First-principles data

According to r2SCAN meta-GGA, CuBa₂H₄Cl (space group Ama2) has a crystallographic density Dx of 4.06 g/cc, a decomposition energy (negative if stable) of 63 meV/atom and a cohesion energy of 3.22 eV/atom.

At the r2SCAN meta-GGA level, MgCa₂Ba₂Si₂N₆ (space group C2/c) shows a crystallographic density Dx of 4.34 g/cc and a cohesion energy of 4.91 eV/atom.

At the r2SCAN+rVV10 level, SiO₂ (space group P2/m) shows a crystallographic density Dx of 2.24 g/cc and a cohesion energy of 6.52 eV/atom. Experimentally, SiO2 (amorphous) has a density of 2.27 g/cm³ (300 K). Experimentally, SiO2 (phase not stated) has a cohesive energy of 6.13 eV per atom.

At the r2SCAN meta-GGA level, In₃DyO₆ (space group I2₁2₁2₁) shows a crystallographic density Dx of 7.39 g/cc and a decomposition energy (negative if stable) of 27 meV/atom.

At the r2SCAN+rVV10 level, Nb₃C₂Se₂ (space group P6₃mc) shows a crystallographic density Dx of 7.09 g/cc, a decomposition energy (negative if stable) of 65 meV/atom, a cohesion energy of 6.67 eV/atom and a Fermi-level density of states of 0.50 per eV per atom.

At the r2SCAN meta-GGA level, TaW2Ge (space group P4/nmm) shows a crystallographic density Dx of 15.96 g/cc, a cohesion energy of 6.99 eV/atom and a Fermi-level density of states of 0.328 per eV per atom.

At the r2SCAN meta-GGA level, Pb₃Zr₄C₂ (space group P3m1) shows a crystallographic density Dx of 9.33 g/cc, a decomposition energy (negative if stable) of 107 meV/atom, a cohesion energy of 5.76 eV/atom and a Fermi-level density of states of 0.34 per eV per atom.

According to r2SCAN meta-GGA, Zr₂AsO₂ (space group P-3m1) has a crystallographic density Dx of 6.44 g/cc, a decomposition energy (negative if stable) of 222 meV/atom, a cohesion energy of 6.54 eV/atom and a Fermi-level density of states of 0.59 per eV per atom.

At the r2SCAN meta-GGA level, K2CN2 (space group C2/m) shows a crystallographic density Dx of 2.19 g/cc, a decomposition energy (negative if stable) of -161 meV/atom and a cohesion energy of 4.38 eV/atom.

According to r2SCAN+rVV10, YTlCl₆ (space group P2₁/c) has a crystallographic density Dx of 3.97 g/cc, a decomposition energy (negative if stable) of 35 meV/atom and a cohesion energy of 3.60 eV/atom.

According to r2SCAN meta-GGA, OsV₂B₂ (space group Pmmn) has a crystallographic density Dx of 10.44 g/cc, a decomposition energy (negative if stable) of 36 meV/atom, a cohesion energy of 6.63 eV/atom and a Fermi-level density of states of 0.51 per eV per atom.

At the DFT (PBEsol) level, InTiB (space group P-6m2) shows a crystallographic density Dx of 6.60 g/cc, a decomposition energy (negative if stable) of 56 meV/atom and a Fermi-level density of states of 0.52 per eV per atom.

At the r2SCAN meta-GGA level, NiNdGe (space group Pnma) shows a crystallographic density Dx of 8.01 g/cc, a decomposition energy (negative if stable) of 40 meV/atom and a Fermi-level density of states of 0.84 per eV per atom.

At the r2SCAN meta-GGA level, Ga₂Pd₅Sc (space group I4/mmm) shows a crystallographic density Dx of 9.88 g/cc, a decomposition energy (negative if stable) of -9 meV/atom, a cohesion energy of 4.55 eV/atom and a Fermi-level density of states of 0.23 per eV per atom.

At the HSE06 hybrid DFT level, BiTb₇O₁₂ (space group Pcca) shows a crystallographic density Dx of 8.16 g/cc and a decomposition energy (negative if stable) of 20 meV/atom.

At the DFT (PBEsol) level, CdMgSrP₂ (space group Cm) shows a crystallographic density Dx of 4.16 g/cc and a decomposition energy (negative if stable) of 5 meV/atom.

At the r2SCAN meta-GGA level, Sc4Nb4PbC6 (space group P2/m) shows a crystallographic density Dx of 6.14 g/cc, a decomposition energy (negative if stable) of 78 meV/atom, a cohesion energy of 6.70 eV/atom and a Fermi-level density of states of 0.25 per eV per atom.

According to r2SCAN meta-GGA, LiSr2TiN3 (space group P4/nmm) has a crystallographic density Dx of 4.43 g/cc, a decomposition energy (negative if stable) of 108 meV/atom and a cohesion energy of 4.57 eV/atom.

At the r2SCAN+rVV10 level, N₃H₁₂Ti₄O₆F₇ (space group C2) shows a crystallographic density Dx of 3.12 g/cc, a decomposition energy (negative if stable) of 107 meV/atom and a cohesion energy of 4.65 eV/atom.

According to r2SCAN meta-GGA, FeCu₂S₃ (space group Pnma) has a crystallographic density Dx of 4.29 g/cc, a decomposition energy (negative if stable) of 53 meV/atom, a cohesion energy of 3.96 eV/atom and a Fermi-level density of states of 0.52 per eV per atom.

According to r2SCAN meta-GGA, Al₁₅BeCo₁₆ (space group Cmmm) has a crystallographic density Dx of 6.28 g/cc, a decomposition energy (negative if stable) of 6 meV/atom, a cohesion energy of 4.67 eV/atom and a Fermi-level density of states of 0.18 per eV per atom.

At the r2SCAN+rVV10 level, CaHfS3 (space group Pnma) shows a crystallographic density Dx of 4.85 g/cc, a decomposition energy (negative if stable) of 19 meV/atom and a cohesion energy of 5.69 eV/atom.

According to r2SCAN+rVV10, ordered In₀.₅Al₀.₅Se (space group I4/mcm) has a crystallographic density Dx of 4.91 g/cc, a decomposition energy (negative if stable) of 50 meV/atom and a cohesion energy of 3.73 eV/atom.

According to r2SCAN+rVV10, Sb₃AsS₆ (space group Pmc2₁) has a crystallographic density Dx of 4.38 g/cc, a decomposition energy (negative if stable) of 20 meV/atom and a cohesion energy of 3.25 eV/atom.

At the r2SCAN+rVV10 level, NbAcO₄ (space group P2/c) shows a crystallographic density Dx of 7.28 g/cc, a decomposition energy (negative if stable) of 17 meV/atom and a cohesion energy of 7.12 eV/atom.

According to r2SCAN meta-GGA, Hf₄Sc₈KC₉Cl₆ (space group C2/m) has a crystallographic density Dx of 5.02 g/cc, a decomposition energy (negative if stable) of 14 meV/atom, a cohesion energy of 6.23 eV/atom and a Fermi-level density of states of 0.17 per eV per atom.

At the r2SCAN+rVV10 level, Ir₂KSb₂ (space group P4/nmm) shows a crystallographic density Dx of 10.12 g/cc, a cohesion energy of 4.54 eV/atom and a Fermi-level density of states of 0.503 per eV per atom.

At the r2SCAN meta-GGA level, TlNaKRbF₆ (space group P-1) shows a crystallographic density Dx of 4.31 g/cc and a cohesion energy of 3.62 eV/atom.

According to r2SCAN meta-GGA, Ti₅Mn₂Mg₃N₁₀ (space group P-1) has a crystallographic density Dx of 4.73 g/cc, a decomposition energy (negative if stable) of 33 meV/atom, a cohesion energy of 5.56 eV/atom and a Fermi-level density of states of 0.11 per eV per atom.

At the r2SCAN+rVV10 level, B2ONF (space group Cmcm) shows a crystallographic density Dx of 2.31 g/cc, a decomposition energy (negative if stable) of 76 meV/atom and a cohesion energy of 6.39 eV/atom.

At the r2SCAN0 level, Mg16SnSi7O32 (space group Cm) shows a crystallographic density Dx of 3.80 g/cc.

According to r2SCAN meta-GGA, La5Th3Ge6 (space group Amm2) has a crystallographic density Dx of 7.81 g/cc, a decomposition energy (negative if stable) of 128 meV/atom, a cohesion energy of 5.12 eV/atom and a Fermi-level density of states of 0.75 per eV per atom.